DFT results

r2SCAN run on Ti₃WC₂ (Ima2) finished: DOS within ~0.4 eV of EF = 0.625 states/eV per atom
LDA run on Sn₂SeS₃ (P-3m1) finished: harmonic average of the effective mass of holes over crystal directions = 0.655 m₀
LDA run on Na₂ReI₆ (R-3), ultrathin sheet, 1L finished: magnetic moment per atom = 0.3 μB/atom
PBEsol run on Y₄Al₂SnPbSi₄ (P-1) finished: ΔEf = -0.5 eV/atom
PBEsol run on FeTeS (Pmn2₁), (100) facet, d_slab = 5.4 Å (remark: doubtful) finished: E_vac − EF = 4.8 eV
LDA run on GaAl₂As₃ (Imm2) finished: computed VBM–CBM gap = 1.1 eV
r2SCAN run on tetradymite-type Bi₂Te₂Se (R-3m), ultrathin sheet, layer count 2 finished: electron effective mass = 0.10 m₀
PBEsol run on sodium chloride, neutral missing Na atom (v_Na), in the chlorine-rich limit, using a cell of 54 atoms finished: E_form = 1.3 eV
PBE run on Sc₅AlN₆ (P2/m), Ti substitutional on Sc (Ti_Sc) (site 2 of 3), sublattice concentration 1/10 finished: computed HOMO-LUMO energy gap ΔEHL = 0.000 eV
PBEsol run on Mg₃AsSb (Pm) finished: unit cell dimension a = 4.367 Å, unit-cell edge length b = 4.610 Å, unit cell dimension c = 6.514 Å
r2SCAN run on Al₃In₅N₄P₄ (Cm) finished: DOS within ~0.4 eV of EF = 0.068 states/eV per atom
PBEsol run on Mg₂CdZnO₄ (P4/mmm) finished: computed VBM–CBM gap = 0.2 eV